## O7 Te1 Zr4 (Pmm2), +1.2% axial strain in the [010] direction
DFT (PBEsol) results
calculated energy band gap: 0.00 eV

## ordered ZnSe₀.₅Te₀.₅ (R3m)
DFT (PBEsol) results
remark: without LO-TO splitting
highest phonon wavenumber at q = 0 (without LO–TO splitting): 212 cm⁻¹